Simulation summary

TM gives the (001) surface of NbGa (space group I41/amd) (4.9 Å film) a work function of 3.97 eV.
HSE06+D3 predicts that a two-dimensional crystal of monoclinic ZrSn2S4Se2 (space group C2/m) (2 layers thick) has an ionization potential (IP) of 6.87 eV.
r2SCAN+SOC predicts that the point defect Ge_{Sb} in enargite-type Cu3SbS4 (substituted fraction x = 1/4) has an electronic density of states near the Fermi level (within about 0.4 eV) of 0.292 states/eV per atom.
PET-OMAD-S (machine-learned potential) gives monoclinic SrYAuS3 (space group P2_1/m) a bulk modulus of 55 GPa.
PBEsol gives Mg3GaSn4 (space group Pmmm) (remark: doubtful) an electronic density of states near the Fermi level (within about 0.4 eV) of 0.400 states/eV per atom.
PBEsol gives the point defect Sb_{i}^{0} in monoclinic In5Al3Sb8 (space group Cm) (relative to the pure elements, supercell of 48 atoms) an energy of formation of 2.03 eV.
PBEsol predicts that the (101) surface plane of tetragonal Ba2Cu3BiO6 (space group P4/mmm) (slab thickness = 3.7 Å) has an electronic density of states near the Fermi level (within about 0.2 eV) of 1.243 states/eV per atom.
HSE06 predicts that the point defect In_{Sn} in tetragonal SnTe3 (space group P4/mmm) (substituted fraction x = 1/8) (remark: doubtful: it includes the strain energy of another functional's geometry) has a substitution energy of -0.12 eV.
r2SCAN gives the (100) surface plane of tetragonal Sr2SnSb2 (space group P4/mbm) (slab thickness = 16.4 Å) a mean NN distance of 3.105 Å, a distance between the top and bottom atomic planes of the slab of 15.01 Å and a closest atom–atom distance of 2.851 Å.
PBEsol gives the (10-10) surface plane of hexagonal chromium monogermanide (space group P6/mmm) (slab thickness = 14.3 Å) a work function of 4.50 eV.
HSE06 predicts that the (110) surface plane of tetragonal Rh4PdAl5 (space group P4/mmm) (slab thickness = 8.3 Å) has a work function of 4.76 eV.
HSE06 predicts that trigonal MgCd2Hf3N6 (space group P31m) has a calculated VBM–CBM gap of 2.87 eV.
PBEsol predicts that CaAuGa (space group C2/m) has a lowest zone-centre optic mode frequency (negative when imaginary) of 62.07 cm-1.
PBEsol gives Ta substituting for Zr in ZrRhZnIn (space group F-43m) (1 in 8) a substitution energy of 1.08 eV.
r2SCAN predicts that Cu substituting for Au (site 2 of 2) in ScRhAu2 (space group I-4m2) (1 in 16) has an electronic density of states near the Fermi level (within about 0.4 eV) of 0.429 states/eV per atom.
LDA predicts that a two-dimensional crystal of monoclinic TiSn4S9Se (space group Cm) (1L) has an EA of 6.00 eV.
PBEsol predicts that the (010) surface plane of monoclinic AgBi2Se3Cl (space group P2_1/m) (slab thickness = 8.2 Å) has a surface energy per unit area of 0.38 J/m2.
r2SCAN gives orthorhombic La2Zn5Al3 (space group C222) a unit-cell parameter a of 6.119 Å, a unit-cell parameter b of 6.124 Å and a c of 10.63 Å.
HSE06 predicts that spinel Mg2VO4 has a largest local spin magnetic moment μ_spin of 0.946 μ_B.
HSEsol predicts that cubic Hf4PtAu7Al4 (space group F-43m) (distant pair) has an electronic density of states near the Fermi level (within about 0.4 eV) of 0.229 states/eV per atom.
LDA gives the (100) surface plane of tetragonal Ag4Al5 (space group I4/mmm) (slab thickness = 4.3 Å) (remark: doubtful) an electronic density of states near the Fermi level (within about 0.2 eV) of 0.237 states/eV per atom.
HSE06 predicts that cubic dicesium uranium hexabromide (space group Fm-3m) has a largest local spin magnetic moment μ_spin of 1.949 μ_B.
rVV10 gives a sheet of NbSeTe (space group R3m) (3 layers) a calculated VBM–CBM gap of 0.00 eV.
r2SCAN+SOC gives the (11-20) surface plane of rhombohedral CaMgAu2 (space group R-3m) (slab thickness = 4.7 Å) an electronic density of states near the Fermi level (within about 0.2 eV) of 0.455 states/eV per atom.